Computed values

Cu5V2O10 (P21/c) was studied in r2SCAN, where its hole effective density of states (Nv) at 300 K equals 1.3e+20 cm^-3, its splitting between the top valence band and the next same-spin band equals 0.00 eV and its energy separation between the spin-up and spin-down valence-band maxima equals 0.20 eV.

Sr2Ca(PO4)2 (R-3m) was studied in r2SCAN, where its rate of change of the band gap with pressure equals 58.5 meV/GPa, its calculated volume deformation potential of the band gap a_V equals -5.90 eV, its calculated rate of change of the minimum vertical gap with the natural logarithm of volume equals -5.39 eV and its bulk modulus −V(∂P/∂V) equals 101 GPa.

Within r2SCAN, ScSe (scandium monoselenide) (P6_3/mmc, #194) is found to have a bulk modulus of 89 GPa.

Within r2SCAN, ordered Hf0.5Ti0.5Pt3 (P4/mmm, #123) is found to have a real part ε_1 of the complex permittivity for 633 nm light of 24 and an imaginary part of the dielectric constant at a wavelength of 633 nm of 38.